We ran hybrid DFT (HSE06) on the (010) orthorhombic AlScN2 surface in Pmmn (film thickness 10.9 Å) and found that its valence band maximum below the vacuum level is 4.6 eV.